Simulation summary

amorphous InGaZnO_x (In/Ga/Zn molar ratio 1/3/2), metal with a share of the trapped electrons at interstitial H (charge -1; with two electrons trapped on metals) by HSE06 on r2SCAN geometries (remark: such values missed their lab check; a learned potential made the glass; some sites include a lasting rearrangement of the glass; most sites are probably less stable than at charge +1) -> size of the quadrupole coupling C_Q of ⁷¹Ga (highest of 15 sites where that is Ga) 32.9 MHz, scatter (1σ) of the size of the quadrupole coupling C_Q of ⁷¹Ga (over 15 sites where that is Ga) 6.6 MHz
amorphous Ga$_{2}$O$_{3}$, nearest metal to an H on metal at interstitial H (charge -1) by LAK on r2SCAN geometries (remark: such values missed their lab check; a learned potential made the glass; some sites aren't minima in HSE06; some sites include a lasting rearrangement of the glass; most sites probably have a lower form) -> size of the quadrupole coupling C_Q of ⁷¹Ga (mean over 16 sites where that is Ga) 25.2 MHz, size of the quadrupole coupling C_Q of ⁷¹Ga (lowest of 16 sites where that is Ga) 6.8 MHz, size of the quadrupole coupling C_Q of ⁷¹Ga (highest of 16 sites where that is Ga) 46.0 MHz, scatter (1σ) of the size of the quadrupole coupling C_Q of ⁷¹Ga (over 16 sites where that is Ga) 8.9 MHz, size of the quadrupole coupling C_Q of ⁷¹Ga (mean over the 9 sites where it's bonded to 3 O and 1 H) 25.0 MHz, size of the quadrupole coupling C_Q of ⁷¹Ga (mean over the 6 sites where it's bonded to 4 O and 1 H) 28.7 MHz
amorphous InGaZnO4 of low density (5.24 g/cm³), metal atom (of those within 4 Å) whose 1s level changes most at an O vacancy (charge +2) by r2SCAN (remark: such values missed their lab check; a learned potential made the glass; some sites include a lasting rearrangement of the glass) -> size of the quadrupole coupling C_Q of ⁷¹Ga (mean over 7 sites where that is Ga) 32.4 MHz, size of the quadrupole coupling C_Q of ⁷¹Ga (lowest of 7 sites where that is Ga) 6.5 MHz, size of the quadrupole coupling C_Q of ⁷¹Ga (highest of 7 sites where that is Ga) 61.9 MHz, scatter (1σ) of the size of the quadrupole coupling C_Q of ⁷¹Ga (over 7 sites where that is Ga) 21.3 MHz
amorphous InGaZnO_x (In/Ga/Zn molar ratio 5/1/3), metal with a share of the trapped electrons at an O vacancy (charge 0) by r2SCAN (remark: such values missed their lab check; a learned potential made the glass) -> size of the quadrupole coupling C_Q of ⁷¹Ga (mean over 4 sites where that is Ga) 17.7 MHz, size of the quadrupole coupling C_Q of ⁷¹Ga (lowest of 4 sites where that is Ga) 12.3 MHz, size of the quadrupole coupling C_Q of ⁷¹Ga (highest of 4 sites where that is Ga) 26.4 MHz, scatter (1σ) of the size of the quadrupole coupling C_Q of ⁷¹Ga (over 4 sites where that is Ga) 6.3 MHz
amorphous InGaZnO_x (In/Ga/Zn molar ratio 5/1/6), nearest metal to an H on metal at an O vacancy holding one H (charge -1; with two electrons trapped on metals) by r2SCAN (remark: such values missed their lab check; a learned potential made the glass; most sites may ionize in a larger cell; some sites aren't minima in HSE06; some sites include a lasting rearrangement of the glass; most sites are probably less stable than at charge +1) -> size of the quadrupole coupling C_Q of ⁷¹Ga (mean over 4 sites where that is Ga) 19.2 MHz, size of the quadrupole coupling C_Q of ⁷¹Ga (lowest of 4 sites where that is Ga) 15.6 MHz, size of the quadrupole coupling C_Q of ⁷¹Ga (highest of 4 sites where that is Ga) 25.8 MHz, scatter (1σ) of the size of the quadrupole coupling C_Q of ⁷¹Ga (over 4 sites where that is Ga) 4.5 MHz
amorphous gallium zinc oxide with an atomic Ga:Zn ratio of 1:2, metal with a share of the trapped electrons at an O vacancy (charge 0) by HSE06 on r2SCAN geometries (remark: such values missed their lab check; a learned potential made the glass; some sites include a lasting rearrangement of the glass) -> size of the quadrupole coupling C_Q of ⁷¹Ga (mean over 9 sites where that is Ga) 23.6 MHz, size of the quadrupole coupling C_Q of ⁷¹Ga (lowest of 9 sites where that is Ga) 13.9 MHz, size of the quadrupole coupling C_Q of ⁷¹Ga (highest of 9 sites where that is Ga) 31.0 MHz, scatter (1σ) of the size of the quadrupole coupling C_Q of ⁷¹Ga (over 9 sites where that is Ga) 6.7 MHz
amorphous InGaZnO_x (In/Ga/Zn molar ratio 1/1/4), nearest metal to an H on metal at an O vacancy holding one H (charge +1) by HSE06 on r2SCAN geometries (remark: such values missed their lab check; a learned potential made the glass; some sites include a lasting rearrangement of the glass) -> size of the quadrupole coupling C_Q of ⁷¹Ga (highest of 5 sites where that is Ga) 32.7 MHz, scatter (1σ) of the size of the quadrupole coupling C_Q of ⁷¹Ga (over 5 sites where that is Ga) 8.4 MHz
amorphous InGaZnO_x (In/Ga/Zn molar ratio 1/1/2), nearest metal to an H on metal at an O vacancy holding one H (charge -1; with two electrons trapped on metals) by r2SCAN (remark: such values missed their lab check; a learned potential made the glass; most sites may ionize in a larger cell; some sites include a lasting rearrangement of the glass; most sites are probably less stable than at charge +1) -> size of the quadrupole coupling C_Q of ⁷¹Ga (mean over 5 sites where that is Ga) 12.9 MHz, size of the quadrupole coupling C_Q of ⁷¹Ga (lowest of 5 sites where that is Ga) 3.8 MHz, size of the quadrupole coupling C_Q of ⁷¹Ga (highest of 5 sites where that is Ga) 23.1 MHz, scatter (1σ) of the size of the quadrupole coupling C_Q of ⁷¹Ga (over 5 sites where that is Ga) 6.9 MHz
amorphous In-Ga-Zn oxide (In:Ga:Zn = 2:1:2), nearest metal to an H on metal at an O vacancy holding one H (charge +1) by HSE06 on r2SCAN geometries (remark: such values missed their lab check; a learned potential made the glass) -> size of the quadrupole coupling C_Q of ⁷¹Ga (mean over 6 sites where that is Ga) 16.6 MHz, size of the quadrupole coupling C_Q of ⁷¹Ga (lowest of 6 sites where that is Ga) 7.5 MHz, size of the quadrupole coupling C_Q of ⁷¹Ga (highest of 6 sites where that is Ga) 26.6 MHz, scatter (1σ) of the size of the quadrupole coupling C_Q of ⁷¹Ga (over 6 sites where that is Ga) 6.6 MHz
amorphous In-Ga-Zn oxide (In:Ga:Zn = 1:2:1), metal with a share of the trapped electrons at an O vacancy (charge 0) by r2SCAN (remark: such values missed their lab check; a learned potential made the glass; some sites include a lasting rearrangement of the glass) -> size of the quadrupole coupling C_Q of ⁷¹Ga (mean over 19 sites where that is Ga) 18.2 MHz, size of the quadrupole coupling C_Q of ⁷¹Ga (lowest of 19 sites where that is Ga) 6.2 MHz, size of the quadrupole coupling C_Q of ⁷¹Ga (highest of 19 sites where that is Ga) 27.6 MHz, scatter (1σ) of the size of the quadrupole coupling C_Q of ⁷¹Ga (over 19 sites where that is Ga) 6.2 MHz
amorphous gallium zinc oxide with an atomic Ga:Zn ratio of 5:1, nearest metal to an H on metal at an O vacancy holding one H (charge -1; with two electrons trapped on metals) by LAK on r2SCAN geometries (remark: such values missed their lab check; a learned potential made the glass; most sites are probably less stable than at charge +1) -> size of the quadrupole coupling C_Q of ⁷¹Ga (mean over 4 sites where that is Ga) 20.3 MHz, size of the quadrupole coupling C_Q of ⁷¹Ga (lowest of 4 sites where that is Ga) 13.6 MHz, size of the quadrupole coupling C_Q of ⁷¹Ga (highest of 4 sites where that is Ga) 23.7 MHz, scatter (1σ) of the size of the quadrupole coupling C_Q of ⁷¹Ga (over 4 sites where that is Ga) 4.7 MHz
amorphous indium gallium oxide with an atomic In:Ga ratio of 3:1, metal with a share of the trapped electrons at interstitial H (charge -1; with two electrons trapped on metals) by LAK on r2SCAN geometries (remark: such values missed their lab check; a learned potential made the glass; some sites may ionize in a larger cell; some sites include a lasting rearrangement of the glass; most sites are probably less stable than at charge +1) -> size of the quadrupole coupling C_Q of ⁷¹Ga (mean over 4 sites where that is Ga) 16.0 MHz, size of the quadrupole coupling C_Q of ⁷¹Ga (lowest of 4 sites where that is Ga) 14.0 MHz, size of the quadrupole coupling C_Q of ⁷¹Ga (highest of 4 sites where that is Ga) 20.7 MHz, scatter (1σ) of the size of the quadrupole coupling C_Q of ⁷¹Ga (over 4 sites where that is Ga) 3.1 MHz